First-principles data

Q: What does RPBE//rev-vdW-DF2 give for NbBr5(g) + 13/12 Si3H8(g) → NbSi2(s) + 5/4 SiBr4(g) + 13/3 H2(g) (remark: this method missed its lab check, putting depositions too far uphill)?
A: The electronic energy of reaction is -1.68 eV, the ΔG at 200 °C with each gas at 1 bar is -3.35 eV, the ΔG at 300 °C with each gas at 1 bar is -3.66 eV and the ΔG at 400 °C with each gas at 1 bar is -3.97 eV.

Task: estimate the rev-vdW-DF2 result for the reaction 39 NiSi(s) + Ni(iPr-dad)2(g) → 20 Ni2Si(s) + Si3N4(s) + 16 SiC(s) + 16 H2(g) (iPr-dad: 1,4-diisopropyl-1,4-diazabutadiene) (remark: this method missed its lab check, putting depositions too far uphill).
Answer: electronic energy of reaction -6.85 eV, ΔG at 200 °C with each gas at 1 bar -18.07 eV, ΔG at 300 °C with each gas at 1 bar -19.72 eV and ΔG at 400 °C with each gas at 1 bar -21.34 eV

Task: estimate the r2SCAN+rVV10//rev-vdW-DF2 result for the reaction Ru(cymene)(chd)(g) + 8 N2H4(g) → Ru(s) + 16 HCN(g) + 19 H2(g) (chd: 1,3-cyclohexadiene, cymene: p-cymene) (remark: this method missed its lab check, putting depositions too far uphill).
Answer: electronic energy of reaction 23.11 eV, ΔG at 200 °C with each gas at 1 bar 0.29 eV, ΔG at 300 °C with each gas at 1 bar -3.37 eV and ΔG at 400 °C with each gas at 1 bar -7.09 eV

Task: estimate the r2SCAN+rVV10//rev-vdW-DF2 result for the reaction Co(iPr-amd)2(g) + 3/2 Al(CH3)2Cl(g) → CoAl(s) + 1/2 AlCl3(g) + 17/6 CH3CHCH2(g) + 2 CH3CN(g) + 2 HCN(g) + 9/2 CH4(g) (iPr-amd: N,N'-diisopropylacetamidinate) (remark: this method missed its lab check, putting depositions too far uphill).
Answer: electronic energy of reaction 4.27 eV, ΔG at 200 °C with each gas at 1 bar -3.23 eV, ΔG at 300 °C with each gas at 1 bar -4.62 eV and ΔG at 400 °C with each gas at 1 bar -6.00 eV

Task: estimate the rev-vdW-DF2 result for the reaction Ir(C2H4)2Cp(g) + 49/2 H2O2(g) → Ir(s) + 9 CO2(g) + 31 H2O(g) (remark: this method missed its lab check, putting depositions too far uphill).
Answer: electronic energy of reaction -77.23 eV, ΔG at 200 °C with each gas at 1 bar -86.97 eV, ΔG at 300 °C with each gas at 1 bar -88.90 eV and ΔG at 400 °C with each gas at 1 bar -90.78 eV

Q: What does RPBE//rev-vdW-DF2 give for the reaction IrCp(CO)2(g) + 2 Al(CH3)3(g) → IrAl(s) + Al(CH3)2Cp(g) + C2H4(g) + 2 CO(g) + 2 CH4(g) (remark: this method missed its lab check, putting depositions too far uphill)?
A: The electronic energy of reaction is -1.07 eV, the ΔG at 200 °C with each gas at 1 bar is -2.66 eV, the ΔG at 300 °C with each gas at 1 bar is -2.98 eV and the ΔG at 400 °C with each gas at 1 bar is -3.28 eV.

Q: What does RPBE//rev-vdW-DF2 give for the reaction 3/2 TiSi(s) + SiH3Cl(g) → 5/4 TiSi2(s) + 1/4 TiCl4(g) + 3/2 H2(g) (remark: this method missed its lab check, putting depositions too far uphill)?
A: The electronic energy of reaction is -0.21 eV, the ΔG at 200 °C with each gas at 1 bar is -0.59 eV, the ΔG at 300 °C with each gas at 1 bar is -0.66 eV and the ΔG at 400 °C with each gas at 1 bar is -0.74 eV.

Task: estimate the rev-vdW-DF2 result for the reaction Ti(N(CH3)2)2Cl2(g) + 11/3 Al(CH3)3(g) + 9/2 H2(g) → Al3Ti(s) + 2/3 AlCl3(g) + 2 CH3NCH2(g) + 11 CH4(g) (remark: this method missed its lab check, putting depositions too far uphill).
Answer: electronic energy of reaction -4.81 eV, ΔG at 200 °C with each gas at 1 bar -5.94 eV, ΔG at 300 °C with each gas at 1 bar -6.29 eV and ΔG at 400 °C with each gas at 1 bar -6.61 eV